Formula  Symmetry  System  Theory  Remark  Result
CdCl2 (cadmium dichloride)  R-3m  two-dimensional crystal, 1-layer  HSE06@PBE  -  electron affinity 3.6 eV
HfTiN2  Pmmn  (001) surface, 15.8 Å film  PBE  -  mean distance to the nearest neighbour 2.177 Å; distance between the film's outermost nuclei 14.48 Å; shortest distance between two atoms 2.153 Å
TaW  Pm-3m  -  rev-vdW-DF2  -  volume 17 Å³/atom
CdMnSSe  R3m  neutral Se vacancy, 32-atom cell  r2SCAN  -  density of states within about 0.4 eV of the Fermi level 0.041 states/eV per atom; net spin moment of the cell 0.000 μB; largest spin moment on one atom 4.333 μB
ordered Ga0.5In0.5As  P3m1  Cd dopant on an In site (site 1 of 2), 1 of 8 replaced  r2SCAN+D3(BJ)  -  substitution energy 0.8 eV
GeSb2S2Te2  R3m  -  LDA  -  electron effective mass 0.16 m_e
WMo2C3  P-6m2  vanadium dopant on a W site, 1 of 4 replaced  PBEsol  -  density of states within about 0.4 eV of the Fermi level 0.255 states/eV per atom
In2Ga  I4/mmm  (001) surface, 18.9 Å thin film  PBEsol  -  surface energy 0.5 J/m2
ZrMo2  I41/amd  Ti dopant on a Zr site, biaxial ε_∥ = -0.8% on (001), doping level 1/8  rev-vdW-DF2  doubtful: it includes the strain energy of another functional's geometry  substitution energy 0.5 eV
SnBiSbTe4  R3m  sheet, 1 layer  LDA  -  formation energy -0.2 eV/atom
NiPd  R-3m  (11-20) surface, 7.9 Å thin film  PET-OMat-S (machine-learned potential)  -  surface energy 1.7 J/m2
SnPbSi3Ge5  P1  -  r2SCAN+rVV10  doubtful  electron effective mass 0.12 m_e